Calculated properties

Within HSE06@PBE, the (0001) facet of α-quartz silicon(IV) oxide (9.1 Å film) is found to have a conduction band minimum below the vacuum level of 4.1 eV. In the lab, SiO2 (phase not stated) shows an electron affinity of 0.9 eV.
The (100) facet of gamma-phosphorus(V) nitride (3.9 Å film) was studied in DFT-r2SCAN, where its conduction band minimum below the vacuum level equals 5.0 eV.
The (112̄0) facet of trigonal SrCd₂PSb (P3m1) (4.5 Å film) was studied in vdW-DF-cx, where its conduction band minimum below the vacuum level equals 3.2 eV.
Within HSE06@PBE, the (001) surface of GeSiO4 (P21) (21.1 Å film) is found to have a conduction band minimum below the vacuum level of 4.7 eV.